Computed values

amorphous phase of In-Ga-Zn-O with 10:1:1 cation stoichiometry, Zn atom (bonded to 4 O; 2.76 Å from the defect) at an O vacancy holding two H (charge +2; as one H on metal and a hydroxyl; the missing O was bonded to 2 In, 1 Ga and 1 Zn; nearest metals In at 2.1 Å, Zn at 2.2 Å, In at 2.2 Å, Ga at 2.4 Å and Ga at 3.7 Å) | LAK on r²SCAN geometries (remark: such values missed their lab check; a learned potential made the glass) | zinc-67 quadrupolar coupling C_Q 28.9 MHz
Be + Ta system (two neutral atoms in free space), lowest electronic state found, spin-unrestricted | scalar-relativistic r²SCAN | N↑ − N↓ at 0.15 Å separation 3 | N↑ − N↓ at 0.2 Å separation 3 | N↑ − N↓ at 0.25 Å separation 3 | N↑ − N↓ at 0.3 Å separation 3 | N↑ − N↓ at 0.35 Å separation 1 | N↑ − N↓ at 0.4 Å separation 1
Rh deposition on the (211) face of Rh via thermal ALD half-cycles of Rh(acac)3 and NH3, doses: 10 Pa for 2 s then 100 Pa for 10 s, with 5 s purges, acac: acetylacetonate | a mean-field microkinetic model on optB88-vdW//rev-vdW-DF2 (worse than guessing on published processes) (remark: this model missed its lab check; every site acts as a step edge in the model; the model has no sink for the precursor's carbon, so any that stays limits growth; saturation is unsure, as dense layers rebuild the surface; no growth of Rh, with solid C favoured; that may be false, as this functional puts deposition too far uphill) | net number of Rh atoms deposited per unit area per cycle at 100 °C 0.00 atoms/nm² | net number of Rh atoms deposited per unit area per cycle at 200 °C 0.00 atoms/nm²
amorphous SiO2 with 4.1 OH/nm², reaction O-H* + Ru(acac)2(CO)2 → O-Ru(acac)(CO)2* + Hacac (Ru(acac)2(CO)2 = bis(acetylacetonato)dicarbonylruthenium), 1.45 nm² cell, gas at 10 Pa | transition-state theory on HSE06-D3(BJ)//r²SCAN+rVV10 (remark: r2SCAN+rVV10 missed its lab check on sticking probabilities; an approximate top, which may be no true saddle; crowded by its periodic images; one patch of a glass that a learned potential made; the saddle may be that of another motion; the slab has a lower form) | Arrhenius activation energy of the surface reaction starting from the adsorbed state at 250 °C 0.93 eV | log10 k_fwd (k_fwd in s⁻¹, adsorbed reactant) at 250 °C 3.6 | log10(k_rev/s⁻¹) at 250 °C 8.1 | log10 of the site-normalized forward reaction rate in s⁻¹ at 250 °C, treating the reaction as irreversible -0.4
InCl3 on an initially clean (110) surface of RuAl, coverage 1.00 per nm², reacted: split into InCl (on Ru) and 2 × Cl (on Al and Ru), 2 In-Cl bonds opened | r²SCAN+rVV10 (remark: this method missed its lab check; counts from the monomer, though the vapour can be largely dimers) | reactive chemisorption energy, gas-phase reference (negative = exothermic) -4.35 eV
amorphous SiOCN with 11 at.% H (Si40O40N18C10H14 model), reaction Si-N + HF → Si-F + H-N of one molecule with one Si-N bond, mean over 3 typical bonds | PBE0-D3(BJ) on r²SCAN+rVV10 geometries (remark: the same calculation in r2SCAN+rVV10 missed its lab check on reaction energies; the glass is a bond-switching model; at some sites the attacked bond doesn't fully break) | reaction energy relative to the gas-phase molecule and the pristine glass (negative = exothermic) 0.60 eV
amorphous oxide of In and Zn in the atomic ratio 1:2, Zn atom (bonded to 4 O; 3.93 Å from the defect) at interstitial H (charge +1; as a hydroxyl; nearest metals Zn at 2.4 Å, Zn at 2.6 Å, Zn at 2.6 Å, In at 2.7 Å and In at 2.8 Å) | LAK on r²SCAN geometries (remark: such values missed their lab check; a learned potential made the glass) | zinc-67 quadrupolar coupling C_Q 25.6 MHz
amorphous oxide of In and Zn in the atomic ratio 5:1, In atom (bonded to 6 O; 3.17 Å from the defect) at interstitial H (charge -1; as a hydroxyl; nearest metals In at 2.6 Å, In at 2.7 Å, In at 2.8 Å, In at 2.9 Å and In at 2.9 Å) | r2SCAN meta-GGA (remark: not checked against measurements; a learned potential made the glass; it may ionize in a larger cell; metals trap two of the electrons, and in HSE06 such forms are almost never as stable as charge +1; includes a lasting rearrangement of the glass; without the cell's charged background, about 0.2 eV higher per unit of positive charge; with the core hole its sign may differ) | In 1s binding energy shift in the initial-state approximation, relative to the In mean in the pristine film -0.18 eV | In 1s BE shift (initial state only, same atom, defective minus pristine) 0.22 eV
Si(100)-(2×1) surface with every surface dimer terminated by one H per atom, etch step H2O2(g) → H2O (near the surface, with no covalent bond to it) + O (on its neighbour Si), with the surface's Si-Si parted (the first reaction of H2O2 near the C-Si dimer bond of (*Si)2(*SiH)CH; C in place of the reacting Si atom), 1.18 nm² cell | RPBE//r²SCAN+rVV10 (remark: r2SCAN+rVV10 missed its lab check on barriers; another bond may react more easily) | activation barrier relative to the adsorbed state 0.60 eV | TS energy relative to separated reactants 0.68 eV | barrier height for the reverse reaction 2.09 eV | overall barrier (largest rise from any state to a later one) 0.68 eV
Ce-doped m-ZrO2 (P21/c), 6.25 cat% Ce, clamped to the polar phase's (001) plane at -1% biaxial strain, in its own lowest orientation, one quasi-random Zr30Ce2O64 cell | r²SCAN+rVV10 | mean Ce charge state from Bader partitioning, positive for electron loss 2.40 e | mean Zr charge state from Bader partitioning, positive for electron loss 2.68 e | mean O charge state from Bader partitioning, positive for electron loss -1.33 e
oxygen vacancy in amorphous In–Ga–O (In:Ga = 1:1), mean over sites | HSE06 hybrid DFT (remark: a learned potential made the glass; probably too shallow; leaves out levels buried in the valence band, so may be too shallow; some of its traps are shallow in r2SCAN, and may ionise in a larger cell) | occupied Kohn–Sham defect level relative to the CBM, q = 0 -1.43 eV
4H-silicon carbide, sodium substituting for silicon (Na_{Si}), 4H polytype, quasi-cubic (k) Si site, charge -3, no free-carrier scattering, 1e20 defects/cm³, averaged over directions | r²SCAN + T-matrix and Boltzmann transport (remark: this method missed its lab check on dopants that give free carriers) | κ_lat at 300 K with the defects modeled as pure mass disorder 418 W/(m·K)
gaseous MoO2(Me-amd), name: (N,N'-dimethylacetamidinato)dioxomolybdenum | binary-encounter-Bethe (BEB) theory on Hartree-Fock orbitals with an ωB97M-V threshold (remark: not checked against measurements; Hartree-Fock's electronic state may differ from DFT's) | total electron-impact ionization cross section at 50 eV 17.8 Å² | total electron-impact ionization cross section at 70 eV 19.5 Å² | total electron-impact ionization cross section at 100 eV 19.6 Å² | total electron-impact ionization cross section at 200 eV 16.2 Å² | total electron-impact ionization cross section at 500 eV 9.87 Å² | total electron-impact ionization cross section at 1000 eV 6.07 Å²
pair of scandium atoms replacing aluminum at the 180-degree domain wall on (10-10) in wurtzite AlN, the zigzag inversion boundary IDB*, charge 0, defect at (0.333, 0.667, 0) and (-0.667, -0.333, 0) of the non-polar parent's cell, one defect per 185 Å² of wall, wall moving held flat | HSE06 on r²SCAN+rVV10 geometries (remark: not checked against measurements) | maximum cumulative energy rise as the domain wall passes the defect, easier direction 6.024 eV | maximum cumulative energy rise as the domain wall passes the defect, harder direction 6.024 eV | energy barrier for moving the defect-free domain wall over the same wall area 5.947 eV
surface reaction AlI3* + CuCl* ⟶ AlClI3* + Cu* on the Al-terminated (001) slab of θ-phase CuAl2 | rev-vdW-DF2 (remark: further bonds break past the saddle) | TS Cu···Cl distance (bond cleavage) 2.98 Å | forming Al-Cl bond distance at the TS 2.68 Å | magnitude of the imaginary frequency at the transition state in the rigid-slab approximation 64 cm^-1 | q_Bader(ads) at the TS -2.08 e | ZPE correction to Ea,fwd -0.01 eV
HfZrO4 in Pc, Al on Hf's site, polar orthorhombic phase, Hf and Zr in alternate (001) planes, charge 0, spin 1/2, about C1 symmetry, nucleus: Al with 6 O at 1.90 to 2.00 Å, part of the defect, 1.97 Å from the atom with the most spin | HSE06 hybrid DFT (remark: a lower, rearranged state exists) | e²qQ/h of ²⁷Al 3.23 MHz | EFG asymmetry (Vxx − Vyy)/Vzz 0.45 | Voronoi atomic spin population ρ -0.009 electrons | atomic s spin population ρs (PAW sphere) -0.003 electrons | PAW-sphere p spin population of the atom -0.004 electrons | d-orbital spin population in the atom's PAW sphere -0.001 electrons